According to HSE06, C on O's site with added H near the interface of amorphous HfO2 on amorphous InGaZnO4 (1.0 Å into the amorphous InGaZnO4 from interface 2) (remark: one site in one model; a metastable level; the glass itself may hold the carrier; the passivant doesn't stay bonded at the defect; includes a wider rearrangement of the stack; an unsure charge correction; this method missed its lab check) has a transition level above valence band of amorphous InGaZnO4 (+6/+5) of 0.66 eV.
According to TASK on r²SCAN+rVV10 geometries, S-site-doped 2H-MoS2 (P63/mmc) with an atomic ratio P/(S + P) of 1.56% (5.8×10²⁰ cm⁻³) (layered bulk, neutral dopants in a periodic supercell, undoped r2SCAN+rVV10 lattice parameters, without SOC) (remark: not checked against measurements) has a band velocity relative to the undoped band's (corrected for the array's band folding, at the Fermi surface) of 0.94, a spectral weight kept by the unfolded band (at the Fermi surface) of 79 %, a share of the band on P (at the Fermi surface) of 5.9 % and a share of the band on the replaced atom before doping (at the Fermi surface) of 0.5 %.
According to RPBE on rescaled r²SCAN geometries, an added sulfur atom in amorphous Ti35Si22N43 (one supercell, at the highest saddle point of the lowest-barrier percolating path, neighbors N 1.95, Ti 2.35, Ti 2.46, Ti 2.48, Ti 2.50, Ti 2.93 Å, no zero-point energy) (remark: not checked against measurements; the glass itself settled at a saddle, which makes this unsure; for H in metallic glasses such barriers are mostly above the measured ones; a learned potential made the glass) has an activation energy of permeation (per atom, from triplet S2 gas) of 1.18 eV.
At the r²SCAN level, the complex formed by a vacancy on the oxygen sublattice and a zinc atom occupying a copper lattice site (V_{O}–Zn_{Cu}) in cuprite (Cu2O) (charge state -1) shows a Bader charge of Cu (one atom 1.9 Å from the defect's centre) of 0.21 e, a Bader charge of Cu (one atom 2.0 Å from the defect's centre) of 0.19 e, a Bader charge of Cu (one atom 2.2 Å from the defect's centre) of 0.17 e, a Bader charge of O (one atom 2.7 Å from the defect's centre) of -1.13 e, a Bader charge of Cu (mean over 3 atoms 3.1 Å from the defect's centre) of 0.53 e and a Bader charge of Cu (one atom 3.2 Å from the defect's centre) of 0.55 e.